Calculations on KCrThS4 in I4mm with r2SCAN+rVV10 yield an electron DOS mass of 0.57 m₀, an electron effective mass in the lightest direction of 0.23 m₀, a heaviest principal electron mass of 24.64 m₀, a splitting between the lowest and next conduction bands at the conduction band minimum of 0.14 eV, a hole DOS mass of 2.20 m₀ and a hole effective mass in the lightest direction of 0.45 m₀.
Calculations on NbHS2 in P63/mmc with r2SCAN+D4 yield an electron DOS mass of 2.50 m₀, a closest approach in energy of the next band to the lowest conduction band in the vicinity of the CBM of 0.26 eV, an electron effective mass in the lightest direction of 0.72 m₀, a heaviest principal electron mass of 0.83 m₀, a splitting between the lowest and next conduction bands at the conduction band minimum of 0.44 eV and a hole DOS mass of 3.22 m₀.